LuCuSe2 (P3m1) was studied in r2SCAN+rVV10, where its mass density equals 7.52 g/cm3 and its atomization energy per atom equals 4.88 eV per atom. In the lab, LuCuSe2 (trigonal, P-3) shows a density of 7.35 g/cm³ (X-ray).
Sn4P3S (Pm-3m) was studied in PBEsol, where its formation energy from the elements equals -0.14 eV per atom.
CoNiBeSi (P42/mmc) was studied in r2SCAN, where its mass density equals 6.64 g/cm3, its decomposition energy ΔE_d (compound minus competing phases) equals 1 meV per atom, its atomization energy per atom equals 4.97 eV per atom and its electronic density of states at the Fermi level N(E_F) equals 0.25 per eV per atom.
BiSbTe2 (P3m1) (wavelength: 300, thickness: 10) was studied in PBEsol, where its integrated solar absorptance A_sol of an optically flat surface equals 25 %, its visible light transmittance of a film 10 nm thick equals 9 %, its hyperbolic bandwidth equals 0.00 eV and its reflectivity difference ΔR between polarisations at λ = 300 nm equals 14 points.
LiCaScN2 (P3m1) was studied in r2SCAN+rVV10 (remark: without LO-TO splitting), where its highest Γ-point phonon frequency equals 612 1/cm.
LiAlS2 (P41212) was studied in r2SCAN, where its formation energy from the elements equals -1.44 eV per atom.
K2AuNbO4 (Amm2) was studied in at 0 K, r2SCAN+rVV10, where its maximum r_ij^S equals 62.38 pm/V, its maximum clamped electro-optic figure of merit n³r equals 564.8 pm/V and its constant-strain n³r normalised by the permittivity along the field for the most favourable direction equals 10.63 pm/V.
Within r2SCAN, LaAl2C2 (P-3m1) is found to have a ρ_ph(300 K) along the best-conducting direction (r2SCAN) of 17.50 μΩ·cm, a resistivity anisotropy ρ_max/ρ_min (r2SCAN) of 13.80, a phonon-limited resistivity at 77 K from the Ziman formula (r2SCAN) of 3.78 μΩ·cm, a temperature coefficient of the phonon-limited resistivity at 300 K of 0.389 % per K, a Drude relaxation time at 300 K (r2SCAN) of 9.5 fs and a ħω_p (r²SCAN) of 4.50 eV.